Computed values

an isolated pair of neutral Sn and W atoms, lowest electronic state found, relative to the separate atoms by scalar-relativistic LDA (remark: not checked against measurements) -> two-body interaction energy at 0.4 Å separation 8136.4 eV, two-body interaction energy at 0.45 Å separation 5611.6 eV, two-body interaction energy at 0.5 Å separation 3988.7 eV, two-body interaction energy at 0.6 Å separation 2168.4 eV, two-body interaction energy at 0.7 Å separation 1238.7 eV, two-body interaction energy at 0.8 Å separation 725.7 eV
free pair of neutral gallium and tantalum atoms, lowest electronic state found, relative to the separate atoms by scalar-relativistic r2SCAN (remark: not checked against measurements; lacks spin-orbit coupling, which matters here) -> two-body interaction energy at 1 Å separation 167.3 eV, two-body interaction energy at 1.1 Å separation 105.4 eV, two-body interaction energy at 1.2 Å separation 67.18 eV, two-body interaction energy at 1.3 Å separation 43.02 eV, two-body interaction energy at 1.4 Å separation 27.50 eV, two-body interaction energy at 1.5 Å separation 17.47 eV
free pair of neutral nitrogen and iron atoms, lowest electronic state found, relative to the separate atoms by scalar-relativistic MP2 (remark: not checked against measurements; far from CCSD(T), as second order isn't enough) -> two-body interaction energy at 1 Å separation 12.89 eV, two-body interaction energy at 1.1 Å separation 4.705 eV, two-body interaction energy at 1.2 Å separation -0.107 eV, two-body interaction energy at 1.3 Å separation -2.802 eV, two-body interaction energy at 1.4 Å separation -3.472 eV
free pair of neutral palladium and mercury atoms, lowest electronic state found, relative to the separate atoms by scalar-relativistic CCSD(T) (remark: not checked against measurements) -> two-body interaction energy at 0.9 Å separation 470.4 eV, two-body interaction energy at 1 Å separation 299.2 eV, two-body interaction energy at 1.1 Å separation 194.4 eV, two-body interaction energy at 1.2 Å separation 127.7 eV, two-body interaction energy at 1.3 Å separation 83.78 eV, two-body interaction energy at 1.4 Å separation 54.93 eV